At the harmonic transition-state theory on RPBE//rev-vdW-DF2 level, CH3C(O)2CHC(C)O(a) → CH3C(O)O(a) + CHC(C)O(a) on the iridium (100) surface shows a 200 °C forward rate constant, log10(k/s⁻¹) of 6.7, a 300 °C forward rate constant, log10(k/s⁻¹) of 7.9, a 400 °C forward rate constant, log10(k/s⁻¹) of 8.8 and a log10 of the reverse rate coefficient in s⁻¹ per surface site at 300 °C, for unit coverages of the reacting species of -3.8.
At the harmonic transition-state theory on r2SCAN+rVV10//rev-vdW-DF2 level, the bond-breaking step HCHO* → HCO* + hydrogen adatom on molybdenum (110) with a preadsorbed N(CH3)2 density of 4.5 nm⁻² (simulation cell of 1.12 nm² in the surface plane) (remark: the same calculation in rev-vdW-DF2 missed its lab check on clean surfaces' barriers; the layer rearranges into a higher form than its reference, and a lower one may exist) shows a 200 °C forward rate constant, log10(k/s⁻¹) of 8.7, a 300 °C forward rate constant, log10(k/s⁻¹) of 9.4, a 400 °C forward rate constant, log10(k/s⁻¹) of 10.0 and a log10 of the reverse rate coefficient in s⁻¹ per surface site at 300 °C, for unit coverages of the reacting species of 2.4.
According to harmonic transition-state theory on r2SCAN+rVV10//rev-vdW-DF2, HF(ads) → F(ads) + H(ads) on Ru(0001) with 11.8 F atoms per nm² preadsorbed (simulation cell of 1.02 nm² in the surface plane) (remark: the same calculation in rev-vdW-DF2 missed its lab check on clean surfaces' barriers; an adsorbed state may be short-lived) has a 200 °C forward rate constant, log10(k/s⁻¹) of -5.1, a 300 °C forward rate constant, log10(k/s⁻¹) of -1.8 and a 400 °C forward rate constant, log10(k/s⁻¹) of 0.5.
At the harmonic transition-state theory on rev-vdW-DF2 level, the surface reaction CH3OH* → CH3O* + H* over Rh(111) at a Me-amd coverage of 2.5 per nm² (1.57 nm² cell, Me-amd: N,N'-dimethylacetamidinate) (remark: this method missed its lab check on clean surfaces' barriers) shows a 200 °C forward rate constant, log10(k/s⁻¹) of 5.4, a 300 °C forward rate constant, log10(k/s⁻¹) of 6.4, a 400 °C forward rate constant, log10(k/s⁻¹) of 7.2 and a log10 of the reverse rate coefficient in s⁻¹ per surface site at 300 °C, for unit coverages of the reacting species of 6.7.